## SrPd2As2 [I4/mmm], at 4 GPa
PBE results
remark: without LO-TO splitting
highest optical phonon frequency at Γ: 223 cm⁻¹

## TaSbO5 [Pm]
PBE results
remark: without LO-TO splitting
highest optical phonon frequency at Γ: 847 cm⁻¹

## IrRhNiAl3 [P3m1]
MACE-MPA-0 (machine-learned potential) results
remark: without LO-TO splitting
highest optical phonon frequency at Γ: 316 cm⁻¹

## hexagonal GaBNSb [P-6m2]
PBE+D3(BJ) results
remark: without LO-TO splitting
highest optical phonon frequency at Γ: 902 cm⁻¹

## tetragonal CaPbZr2O6 [I-42m]
MACE-MPA-0 (machine-learned potential) results
remark: without LO-TO splitting
highest optical phonon frequency at Γ: 763 cm⁻¹

## trigonal InBN2 [P3m1]
PBEsol results
remark: without LO-TO splitting
highest optical phonon frequency at Γ: 1136 cm⁻¹

## rhombohedral Mg2TiSiO6 [R3], +3% uniaxial strain along [0001], other dimensions held
rigid-ion Morse (force field) results
remark: without LO-TO splitting
highest optical phonon frequency at Γ: 830 cm⁻¹

## trigonal Cu2GaAlO4 [P-3m1]
PBE results
remark: without LO-TO splitting
highest optical phonon frequency at Γ: 747 cm⁻¹